Computed values

Task: estimate the PBE result for Cu$_3$Pt$_3$Co in Imm2 (+2.25% (001) biaxial strain, out-of-plane dimension fixed).
Answer: density of states within about 0.2 eV of the Fermi energy 1.173 states/eV per atom, spin polarization near E$_F$ -42.53 % and largest on-site spin moment 1.849 μ_B

Q: What does optB86b-vdW give for PbIn$_3$ in Cmmm?
A: The density of states within about 0.2 eV of the Fermi energy is 0.442 states/eV per atom and the average Fermi velocity is 10.56 10⁵ m/s.

Q: What does PBEsol give for Mo2AsP in P-6m2 (on the lattice of Ta2AsP)?
A: The density of states within about 0.2 eV of the Fermi energy is 0.489 states/eV per atom, the average Fermi velocity is 5.231 10⁵ m/s, the orientationally averaged unscreened plasma frequency is 4.932 eV, the intraband plasma energy for polarisation parallel to the basal plane is 4.541 eV, the ω$_p$ ∥ c is 5.632 eV and the directionally averaged resistivity–mean free path product is 11.77 10⁻¹⁶ Ω m².

Task: estimate the RPBE result for Mo$_3$Sb$_2$ in R-3m.
Answer: density of states within about 0.2 eV of the Fermi energy 0.750 states/eV per atom

Q: What does PW91 give for gold in Im-3m (remark: doubtful)?
A: The density of states within about 0.2 eV of the Fermi energy is 0.294 states/eV per atom.

Task: estimate the optB86b-vdW result for SnCdTe2 in R-3m.
Answer: density of states within about 0.2 eV of the Fermi energy 0.273 states/eV per atom and average Fermi velocity 6.282 10⁵ m/s

Task: estimate the PBE+D3(BJ) result for AuHg3 in Pm-3m.
Answer: density of states within about 0.2 eV of the Fermi energy 0.416 states/eV per atom

Task: estimate the vdW-DF-C09 result for BiCuS$_2$ in Amm2.
Answer: density of states within about 0.2 eV of the Fermi energy 0.248 states/eV per atom and average Fermi velocity 4.235 10⁵ m/s